Computed values

| Formula | Symmetry | System | experimental value | Method | Result |
|---|---|---|---|---|---|
| dizirconium silicide | P-62m | - | Zr2Si (I4/mcm): formation enthalpy -210 kJ/mol, or -0.724 eV/atom (298 K) | TM | formation energy -0.84 eV/atom |
| MoIr | P4/mmm | (110) surface, 7.7 Å film | - | HSE | density of states within about 0.2 eV of the Fermi level 0.762 states/eV per atom |